InAlO3 (space group P63/mmc) / HSE06 / theoretical smallest direct gap 4.087 eV
clinoenstatite (MgSiO3) (space group P21/c) / HSE06@PBE / theoretical smallest direct gap 6.498 eV [experiment: MgSiO3 (enstatite, Pbca): band gap = 8.8 eV (300 K, normal-incidence specular reflectance)]
Ge3SiO8 (space group C2/m), -2.4% uniaxial strain along [001] / HSE06@PBE / theoretical smallest direct gap 4.402 eV
orthorhombic CaCl2 (space group Pnnm) / PBE / theoretical smallest direct gap 5.370 eV [experiment: band gap = 10.5 eV (single crystal, XPS and quantum yield)]
Ba2ZnTeO6 (space group Fm-3m), +2% biaxial strain parallel to (001) / PBEsol (remark: doubtful) / theoretical smallest direct gap 0.629 eV
NaAlSSe (space group R3m), constrained to the AgAlSSe lattice / PBE / theoretical smallest direct gap 1.195 eV
ordered In0.25Ga0.75P0.5As0.5 (space group Pmm2), +1% (001) biaxial strain, out-of-plane dimension fixed / PBEsol / theoretical smallest direct gap 0.462 eV
Si2CO6 (space group C2) / PBE / theoretical smallest direct gap 6.700 eV